{"formula": "CoPdNi2", "sg": "I-4m2, #119", "case": "(1 0 0) facet, 3.6 Å film", "xc": "r2SCAN", "density of states within about 0.2 eV of the Fermi level [states/eV per atom]": 1.176, "spin polarisation near the Fermi level [%]": -71.62, "largest spin moment on one atom [μB]": 2.140}
{"formula": "YRu2Ge2", "sg": "I4/mmm", "xc": "r2SCAN", "density of states within about 0.2 eV of the Fermi level [states/eV per atom]": 0.476}
{"formula": "CaNi4Si2", "sg": "P42/mnm", "case": "(001) surface, 5.4 Å film", "xc": "PBEsol", "density of states within about 0.2 eV of the Fermi level [states/eV per atom]": 0.526}
{"formula": "YZr3", "sg": "P63/mmc, #194", "xc": "r2SCAN", "density of states within about 0.2 eV of the Fermi level [states/eV per atom]": 0.821}
{"formula": "Sr2Pd4P3", "sg": "I-4m2", "case": "(100) surface, 6.3 Å film", "xc": "PBEsol", "density of states within about 0.2 eV of the Fermi level [states/eV per atom]": 0.475}
{"formula": "PtAuGa2", "case": "(110)-oriented slab, about 9 Å thick (on the ordered crystal's own axes), with In for the outermost Ga", "xc": "r2SCAN", "remark": "doubtful", "density of states within about 0.2 eV of the Fermi level [states/eV per atom]": 0.466}
{"formula": "BaSrPt", "sg": "P3m1, #156", "xc": "HSE06", "density of states within about 0.2 eV of the Fermi level [states/eV per atom]": 0.354}
{"formula": "BaCuBiAs", "sg": "P4/nmm, #129", "xc": "LDA", "density of states within about 0.2 eV of the Fermi level [states/eV per atom]": 0.542}
{"formula": "NiAlNO", "sg": "P4/nmm", "case": "(100) surface, 5.3 Å film", "xc": "PBEsol", "density of states within about 0.2 eV of the Fermi level [states/eV per atom]": 0.379, "spin polarisation near the Fermi level [%]": 18.56, "largest spin moment on one atom [μB]": 0.381}
{"formula": "LaSnO", "case": "(100) film, about 10 Å thick (on the ordered crystal's own axes), with Lu for the outermost La", "xc": "HSE06", "density of states within about 0.2 eV of the Fermi level [states/eV per atom]": 0.189}
{"formula": "BaO4", "sg": "C2/c, #15", "xc": "r2SCAN", "density of states within about 0.2 eV of the Fermi level [states/eV per atom]": 1.104}
{"formula": "LaZr8", "sg": "I4/mmm, #139", "case": "(0 0 1) facet, 6.8 Å film", "xc": "PBEsol", "density of states within about 0.2 eV of the Fermi level [states/eV per atom]": 1.666}
{"formula": "SrPd2P4", "sg": "I4/mmm", "case": "(100) surface, 10.3 Å film", "xc": "PBEsol", "density of states within about 0.2 eV of the Fermi level [states/eV per atom]": 0.198}
{"formula": "Mo5Pt4", "sg": "I4/mmm, #139", "case": "(1 1 0) facet, 11.8 Å film", "xc": "optPBE-vdW", "density of states within about 0.2 eV of the Fermi level [states/eV per atom]": 1.052}
{"formula": "Zr2ZnAl", "sg": "Amm2, #38", "case": "(0 1 0) facet, 6.7 Å film", "xc": "PBEsol", "density of states within about 0.2 eV of the Fermi level [states/eV per atom]": 1.005}
{"formula": "BaCu2GaS4", "sg": "I-42m, #121", "case": "(1 0 0) facet, 15.8 Å film", "xc": "r2SCAN", "remark": "doubtful: the cell's symmetry or starting geometry may have kept it from a lower structure", "density of states within about 0.2 eV of the Fermi level [states/eV per atom]": 0.607}
{"formula": "DyMoB4", "sg": "Pbam, #55", "case": "(0 1 0) facet, 11.6 Å film", "xc": "PBEsol+U+SOC", "density of states within about 0.2 eV of the Fermi level [states/eV per atom]": 0.273, "largest spin moment on one atom [μB]": 4.920, "largest orbital moment on one atom, in size [μB]": 2.255}
{"formula": "HfRuSi", "sg": "Pnma, #62", "case": "(0 1 0) facet, 4.0 Å film", "xc": "vdW-DF-cx", "density of states within about 0.2 eV of the Fermi level [states/eV per atom]": 1.001}
{"formula": "Mg3La4Sc", "sg": "P4/mmm, #123", "xc": "HSE06", "density of states within about 0.2 eV of the Fermi level [states/eV per atom]": 0.850}
{"formula": "CoPtSe4", "sg": "C2/m, #12", "xc": "r²SCAN+rVV10", "density of states within about 0.2 eV of the Fermi level [states/eV per atom]": 0.289}
{"formula": "NiAs-type NbS", "sg": "P63/mmc", "case": "(10-10) surface, 14.1 Å film", "xc": "HSE06", "density of states within about 0.2 eV of the Fermi level [states/eV per atom]": 0.487}
{"formula": "RuIr2Co", "sg": "I4/mmm, #139", "case": "(1 0 0) facet, 3.7 Å film", "xc": "r2SCAN", "density of states within about 0.2 eV of the Fermi level [states/eV per atom]": 0.955, "spin polarisation near the Fermi level [%]": -5.54, "largest spin moment on one atom [μB]": 1.966}
{"formula": "Ni4Zn", "case": "(110)-oriented slab, about 12 Å thick ({210} on the underlying cubic axes), with Cu for the outermost Ni", "xc": "PBEsol", "density of states within about 0.2 eV of the Fermi level [states/eV per atom]": 1.133, "spin polarisation near the Fermi level [%]": -49.06, "largest spin moment on one atom [μB]": 0.356}
{"formula": "Mg3Ir2PdIn3", "sg": "P-62m, #189", "case": "(10-10) facet, 6.6 Å film", "xc": "PBEsol", "density of states within about 0.2 eV of the Fermi level [states/eV per atom]": 0.488}
{"formula": "Zr3InC", "sg": "C2/m, #12", "case": "(1 1 0) facet, 8.4 Å film", "xc": "r²SCAN+SOC", "density of states within about 0.2 eV of the Fermi level [states/eV per atom]": 0.752}
{"formula": "CeTeCl", "sg": "P4/nmm, #129", "case": "(0 0 1) facet, 8.1 Å film", "xc": "PBEsol+SOC", "density of states within about 0.2 eV of the Fermi level [states/eV per atom]": 2.625, "largest spin moment on one atom [μB]": 0.926, "largest orbital moment on one atom, in size [μB]": 1.039}
{"formula": "ScPd6Ga2", "sg": "C2/m", "xc": "OFR2", "density of states within about 0.2 eV of the Fermi level [states/eV per atom]": 0.413}
{"formula": "MgTi2Pt2", "sg": "P4/mbm", "case": "(100) surface, 3.8 Å film", "xc": "optB88-vdW", "density of states within about 0.2 eV of the Fermi level [states/eV per atom]": 1.441}
{"formula": "SrRh2Ga2", "sg": "I4/mmm, #139", "case": "(1 0 0) facet, 8.6 Å film", "xc": "PBEsol", "density of states within about 0.2 eV of the Fermi level [states/eV per atom]": 0.431}
{"formula": "RhAu4", "sg": "I4/m, #87", "xc": "r2SCAN", "density of states within about 0.2 eV of the Fermi level [states/eV per atom]": 0.586}
{"formula": "HfRhCuZn", "sg": "F-43m, #216", "case": "(1 1 0) facet, 8.7 Å film", "xc": "SOGGA", "density of states within about 0.2 eV of the Fermi level [states/eV per atom]": 0.520}
{"formula": "CoPdSi", "sg": "P4/nmm, #129", "case": "(1 0 0) facet, 3.5 Å film", "xc": "PBEsol+SOC", "density of states within about 0.2 eV of the Fermi level [states/eV per atom]": 1.191, "largest spin moment on one atom [μB]": 1.103, "largest orbital moment on one atom, in size [μB]": 0.104}